Q: What does r2SCAN+rVV10 give for MgBaTe2 (space group R-3m, No. 166)?
A: The mass density is 5.10 g/cm^3, the decomposition energy (negative if stable) is 96 meV atom⁻¹ and the E_coh per atom is 3.74 eV atom⁻¹.

Q: What does r2SCAN give for beta1-trinickel silicide?
A: The mass density is 8.15 g/cm^3, the decomposition energy (negative if stable) is -19 meV atom⁻¹, the E_coh per atom is 5.09 eV atom⁻¹ and the DOS at the Fermi level is 0.51 per eV per atom.
In the lab, it shows a density of 7.91 g/cm³ (X-ray).